Q: What does r2SCAN meta-GGA give for NiSi (nickel monosilicide) (space group Pnma) (MnP-type structure, axes b < a < c, in shear on (100) along [010], other stresses relaxed)?
A: The length of the most stretched Ni–Si bond at 0% shear strain is 2.389 angstrom, the length of the most stretched Ni–Si bond at 1.4% shear strain is 2.407 angstrom, the length of the most stretched Ni–Si bond at 3.5% shear strain is 2.437 angstrom, the length of the most stretched Ni–Si bond at 7% shear strain is 2.494 angstrom, the length of the most stretched Ni–Si bond at 10.5% shear strain is 2.565 angstrom and the length of the most stretched Ni–Si bond at 10.9% shear strain is 2.575 angstrom.